Sn-doped Cu (dilute limit, −1.5 GPa, 400 °C); DFT (PBEsol) (remark: positive pressure is hydrostatic tension); E_b(solute–vacancy) 0.377 eV; ΔV_rel(solute) 10.0 Å3; jump attempt frequency 3.15 THz
Sb in Rh at 350 °C and +0.5 GPa; LDA (remark: positive pressure is hydrostatic tension); E_b(solute–vacancy) 0.396 eV; energy barrier for exchange 0.882 eV; ΔV_rel(solute) 5.41 Å3; log base 10 of the solute diffusivity in square centimeters per second -28.92